{"compound": "ordered ZnS0.5Se0.5", "space_group": "Pmn21", "system": "under biaxial strain of +1.6% in the (010) plane", "method": "Stillinger-Weber (force field)", "energy difference ΔE with respect to the unstrained lattice [meV per atom]": 4.274, "average in-plane stress (tensile positive) [GPa]": 1.986}
{"compound": "beta-Sn", "system": "-2.4% strain applied along the [110] axis", "lab value": "unstrained Sn (white tin (tetragonal), I41/amd): density 7.31 g/cm³; unstrained Sn (β (white tin, tetragonal), I41/amd): a = 5.832, c = 3.181 Å (298 K)", "method": "DFT (PBE)", "cell length a [Å]": 5.890, "cell parameter along the c axis [Å]": 3.244, "theoretical density [g/cm³]": 7.011, "average nearest-neighbor distance ⟨d_NN⟩ [Å]": 3.055, "shortest Sn–X distance (X in the first shell) [Å]": 3.055, "d_max from Sn to its first coordination shell [Å]": 3.244}
{"compound": "Fe-Co-Au compound Fe2CoAu", "space_group": "P4/mmm", "system": "under biaxial strain of -3% in the (110) plane", "method": "DFT (PBE)", "remark": "doubtful", "cell parameter along the c axis [Å]": 5.450}
{"compound": "PbTiO2S", "space_group": "Pmm2", "method": "rev-vdW-DF2", "V/N [Å³/atom]": 16.4}
{"compound": "ordered WS1.5Se0.5", "space_group": "Pmn21", "method": "r2SCAN+D3(BJ)", "calculated E_g [eV]": 1.09}
{"compound": "NaCl-type LiH", "system": "under biaxial strain of -3% in the (111) plane", "lab value": "unstrained LiH (Fm-3m): static permittivity 12.9 (298 K, 7Li isotope)", "method": "DFT (PBEsol)", "ε(0)": 13.0}
{"compound": "rock-salt SiC", "method": "SevenNet-l3i5 (machine-learned potential)", "ΔE relative to R3m [meV per atom]": 745.8}
{"compound": "ordered Ga0.5Al0.5P", "space_group": "P3m1", "system": "using the GaAlAs2 cell parameters", "method": "DFT (PBEsol)", "remark": "without LO-TO splitting", "highest phonon wavenumber at q = 0 (without LO–TO splitting) [cm⁻¹]": 376}
{"compound": "Pb2LaNbO6", "space_group": "Pmm2", "method": "r2SCAN meta-GGA", "V/N [Å³/atom]": 17.5}
{"compound": "wurtzite CdS", "lab value": "bulk modulus 64.3 GPa", "method": "DFT (PBEsol)", "bulk modulus K [GPa]": 62}
{"compound": "thorium palladium hydride (ThPd2H2)", "space_group": "P6/mmm", "method": "DFT (PBEsol)", "ΔE_f [eV/atom]": -0.57}
{"compound": "ordered Hf0.5Ti0.5Se2", "space_group": "Pc", "method": "SevenNet-0 (machine-learned potential)", "V/N [Å³/atom]": 23.2}